## double perovskite Sr2LuIrO6
r2SCAN results
mean Bader effective charge QB of Sr: 1.63 e
mean Bader effective charge QB of Lu: 2.16 e
mean Bader effective charge QB of Ir: 2.05 e
mean Bader effective charge QB of O: -1.24 e

## tetragonal LiSr2CuN2 (space group P4_2/mnm, #136)
r2SCAN results
hull distance: 0.0 meV/atom
cohesive energy Ec: 3.72 eV per atom
crystal density: 4.29 g/cc